| crystal | symmetry | case | observed | theory | result |
|---|---|---|---|---|---|
| La₂O₁₂Rb₃Ta₃ | Ia3̄d, no. 230 | - | - | DFT-HSE06 | volume 18.8 Å³/atom |
| AgCl₄Nd | P3, no. 143 | (112̄0) facet | - | r2SCAN+rVV10 | surface energy 0.50 J/m2 |
| 8H-SiC | P63mc | - | SiC (6H, P63mc): hole mass = 1 m_e | a calculation of effective masses (r2SCAN on HSE06's structure, without spin-orbit coupling) | distance from the electrons' edge to the other spin's 0.00 eV; electrons' distance to the next band at their edge 0.35 eV; holes' least distance to the next band, among the states near their edge 0.00 eV; hole mass in the lightest direction 1.18 mₑ; hole mass in the heaviest direction 1.45 mₑ; distance from the holes' edge to the other spin's 0.00 eV |
| AgGaTe₄Zn₂ | I4̄2m, no. 121 | - | - | DFT-HSE06 | theoretical band gap 1.72 eV |